Y5AuIn4 (P4/mmm) by LDA => electronic density of states near the Fermi level (within about 0.2 eV) 0.728 states/eV per atom
tetragonal yttrium palladium antimonide (YPd6Sb) (P4/mmm) by LAK => electronic density of states near the Fermi level (within about 0.2 eV) 0.467 states/eV per atom
orthorhombic Au1 Cu1 Hf1 Sn4 Zr1 (Pmm2) by r2SCAN => electronic density of states near the Fermi level (within about 0.2 eV) 0.457 states/eV per atom
tetragonal Mn-Pt-Pd compound MnPtPd2 (P4/mmm) by WC => electronic density of states near the Fermi level (within about 0.2 eV) 1.044 states/eV per atom, avg. Fermi velocity vF 3.199 10⁵ m/s, spin polarisation near the Fermi level 17.16 %, maximum atom-resolved spin moment 3.596 μ_B, orbital magnetic moment μL of the most magnetic species 0.045 μ_B